Calculated properties

## Ti$_2$InN MAX phase, scandium on the indium site (ScIn), 1 of 8 replaced
AM05 results
electronic density of states near the Fermi level (within about 0.4 eV): 0.595 states/eV per atom

## Sc2TiRh5B2 [P4/mbm], C substituting for B, 1 in 8
HISS results
electronic density of states near the Fermi level (within about 0.4 eV): 0.190 states/eV per atom

## LaIrSiN [P4/nmm], O substituting for N, 1 in 8
PBEsol results
electronic density of states near the Fermi level (within about 0.4 eV): 0.328 states/eV per atom

## L12 Fe$_3$Pt [Pm$\bar{3}$m]
MS1 results
electronic density of states near the Fermi level (within about 0.4 eV): 0.933 states/eV per atom
spin polarization P close to the Fermi level: -59.21 %
max. atomic spin moment m$_s$: 2.869 Bohr magnetons
experiment: ordered moment = 2.7 μB (Cu3Au type, for Fe, 4.2 K, atomically ordered)